First-principles data

1. a-In-Zn-O (cation ratio In:Zn = 1:1), Zn atom (bonded to 4 O at 1.93 to 2.04 Å), melt-quench model no. 3, without defects: r2SCAN meta-GGA (remark: such values missed their lab check; a learned potential made the glass) ⁶⁷Zn NMR quadrupolar coupling parameter C_Q -16.1 MHz, electric field gradient asymmetry parameter 0.37
2. amorphous InGaZnO4 quenched at 3 K/ps, Zn atom (bonded to 4 O; 3.79 Å from the defect) at an O vacancy (charge +2; the missing O was bonded to 1 In and 2 Ga; nearest metals Ga at 2.2 Å, In at 2.5 Å, Ga at 2.7 Å, Ga at 3.2 Å and In at 3.7 Å): LAK on r2SCAN geometries (remark: such values missed their lab check; a learned potential made the glass; includes a lasting rearrangement of the glass) ⁶⁷Zn NMR quadrupolar coupling parameter C_Q 9.5 MHz
3. a-InGaZnO (In:Ga:Zn = 1:1:4), Zn atom (bonded to 4 O; to 5 O without the defect; 1.99 Å from the defect) at an O vacancy (charge +2; the missing O was bonded to 1 In and 3 Zn; nearest metals Zn at 2.0 Å, Zn at 2.3 Å, In at 2.4 Å, Zn at 2.6 Å and Zn at 3.3 Å): HSE06 on r2SCAN geometries (remark: such values missed their lab check; a learned potential made the glass) ⁶⁷Zn NMR quadrupolar coupling parameter C_Q 14.5 MHz
4. a-InGaZnO (In:Ga:Zn = 2:1:2), Zn atom (bonded to 4 O; 3.92 Å from the defect) at interstitial H (charge +1; as a hydroxyl; nearest metals Ga at 2.4 Å, In at 2.4 Å, In at 2.7 Å, Zn at 2.8 Å and Zn at 3.0 Å): r2SCAN meta-GGA (remark: such values missed their lab check; a learned potential made the glass) ⁶⁷Zn NMR quadrupolar coupling parameter C_Q 30.5 MHz, electric field gradient asymmetry parameter 0.20
5. a-InGaZnO (In:Ga:Zn = 3:1:1), Zn atom (bonded to 4 O at 1.90 to 2.04 Å), melt-quench model no. 1, without defects: HSE06 on r2SCAN geometries (remark: such values missed their lab check; a learned potential made the glass) ⁶⁷Zn NMR quadrupolar coupling parameter C_Q 28.7 MHz
6. a-InGaZnO (In:Ga:Zn = 2:1:3), Zn atom (bonded to 4 O at 1.97 to 2.02 Å), melt-quench model no. 1, without defects: r2SCAN with semicore states (remark: such values missed their lab check; a learned potential made the glass) ⁶⁷Zn NMR quadrupolar coupling parameter C_Q 22.7 MHz
7. a-Ga-Zn-O (cation ratio Ga:Zn = 1:1), Zn atom (bonded to 4 O; 2.64 Å from the defect) at interstitial H (charge +1; as a hydroxyl; nearest metals Ga at 2.2 Å, Zn at 2.4 Å, Zn at 2.5 Å, Zn at 2.6 Å and Ga at 2.7 Å): HSE06 on r2SCAN geometries (remark: such values missed their lab check; a learned potential made the glass) ⁶⁷Zn NMR quadrupolar coupling parameter C_Q -32.9 MHz
8. a-InGaZnO (In:Ga:Zn = 1:4:1), Zn atom (bonded to 4 O; 3.35 Å from the defect) at interstitial H (charge -1; as a hydroxyl; nearest metals Ga at 2.4 Å, In at 2.4 Å, Ga at 2.6 Å, Ga at 2.7 Å and Ga at 3.3 Å): r2SCAN meta-GGA (remark: such values missed their lab check; a learned potential made the glass; metals trap two of the electrons, and in HSE06 such forms are almost never as stable as charge +1; includes a lasting rearrangement of the glass) ⁶⁷Zn NMR quadrupolar coupling parameter C_Q 15.3 MHz, electric field gradient asymmetry parameter 0.68
9. a-In-Zn-O (cation ratio In:Zn = 1:3), Zn atom (bonded to 4 O; 3.46 Å from the defect) at an O vacancy (charge 0; the missing O was bonded to 2 In and 2 Zn; nearest metals Zn at 1.6 Å, In at 2.0 Å, Zn at 2.2 Å, In at 2.6 Å and Zn at 2.7 Å): r2SCAN meta-GGA (remark: such values missed their lab check; a learned potential made the glass; it may ionize in a larger cell) ⁶⁷Zn NMR quadrupolar coupling parameter C_Q 20.4 MHz, electric field gradient asymmetry parameter 0.28
10. a-In-Zn-O (cation ratio In:Zn = 1:5), Zn atom (bonded to 4 O; 3.38 Å from the defect) at an O vacancy holding one H (charge -1; as H on metal; the missing O was bonded to 4 Zn; nearest metals Zn at 1.8 Å, Zn at 1.9 Å, Zn at 2.4 Å, Zn at 2.6 Å and Zn at 3.2 Å): HSE06 on r2SCAN geometries (remark: such values missed their lab check; a learned potential made the glass; it may ionize in a larger cell; metals trap two of the electrons, and in HSE06 such forms are almost never as stable as charge +1) ⁶⁷Zn NMR quadrupolar coupling parameter C_Q -17.8 MHz
11. amorphous In-Ga-Zn oxide (In:Ga:Zn = 2:1:1), Zn atom (bonded to 4 O at 1.92 to 2.12 Å), defect-free, quenched sample 5: r2SCAN meta-GGA (remark: such values missed their lab check; a learned potential made the glass) ⁶⁷Zn NMR quadrupolar coupling parameter C_Q -17.5 MHz, electric field gradient asymmetry parameter 0.83
12. a-InGaZnO (In:Ga:Zn = 5:1:6), Zn atom (bonded to 4 O; to 5 O without the defect; 3.42 Å from the defect) at interstitial H (charge -1; as a hydroxyl; nearest metals Zn at 2.3 Å, In at 2.6 Å, In at 2.8 Å, Zn at 2.9 Å and In at 2.9 Å): LAK on r2SCAN geometries (remark: such values missed their lab check; a learned potential made the glass; it may ionize in a larger cell; metals trap two of the electrons, and in HSE06 such forms are almost never as stable as charge +1) ⁶⁷Zn NMR quadrupolar coupling parameter C_Q 33.0 MHz
13. a-In-Zn-O (cation ratio In:Zn = 1:2), Zn atom (bonded to 4 O; 3.94 Å from the defect) (the lower in coupling of 2 such) at an O vacancy holding two H (charge +2; as one H on metal and a hydroxyl; the missing O was bonded to 2 In and 2 Zn; nearest metals Zn at 2.0 Å, In at 2.1 Å, In at 2.6 Å, Zn at 3.0 Å and Zn at 3.0 Å): HSE06 on r2SCAN geometries (remark: such values missed their lab check; a learned potential made the glass) ⁶⁷Zn NMR quadrupolar coupling parameter C_Q 28.5 MHz
14. a-InGaZnO (In:Ga:Zn = 2:3:1), Zn atom (bonded to 3 O; to 4 O without the defect; 2.48 Å from the defect) at an O vacancy holding one H (charge +1; as H on metal; the missing O was bonded to 2 In, 1 Ga and 1 Zn; nearest metals Ga at 1.8 Å, In at 2.1 Å, Zn at 2.5 Å, In at 2.5 Å and In at 3.6 Å): r2SCAN meta-GGA (remark: such values missed their lab check; a learned potential made the glass) ⁶⁷Zn NMR quadrupolar coupling parameter C_Q 50.6 MHz, electric field gradient asymmetry parameter 0.42
15. a-Ga-Zn-O (cation ratio Ga:Zn = 1:2), Zn atom (bonded to 4 O; 3.20 Å from the defect) at interstitial H (charge -1; as H on metal; nearest metals Zn at 1.6 Å, Zn at 1.8 Å, Zn at 2.8 Å, Zn at 3.2 Å and Ga at 3.3 Å): HSE06 on r2SCAN geometries (remark: such values missed their lab check; a learned potential made the glass; usually not the lowest form at this charge; includes a lasting rearrangement of the glass) ⁶⁷Zn NMR quadrupolar coupling parameter C_Q -17.6 MHz
16. a-InGaZnO (In:Ga:Zn = 1:2:1), Zn atom (bonded to 3 O; to 4 O without the defect; 2.08 Å from the defect) at an O vacancy holding one H (charge +1; as H on metal; the missing O was bonded to 1 Ga and 3 Zn; nearest metals Zn at 1.7 Å, Zn at 1.9 Å, Zn at 2.1 Å, Ga at 2.7 Å and In at 3.5 Å): LAK on r2SCAN geometries (remark: such values missed their lab check; a learned potential made the glass; the sign means little, as η is near 1) ⁶⁷Zn NMR quadrupolar coupling parameter C_Q 41.0 MHz